formula & case & method & remark & electrostatic potential jump across the slab, top minus bottom vacuum [V] \\
\hline
monolayer PtS2 on a polar monolayer of α-In2Se3-type Al2Te3 & 2×2 on √3×√3 cells, rotated by 30°, the polar layer strained to fit, the polar layer's dipole away from PtS2, which lies on its sixfold side & optB86b-vdW & not checked against measurements & -1.485 \\
an α-In2Se3-type monolayer of Al2SeTe2 (Se-Al-Te-Al-Te from the bottom) & the polar form is the one with its fourfold metal below, in the reversed form with its fourfold metal above, on the polar form's lattice & LDA & not checked against measurements & 1.632 \\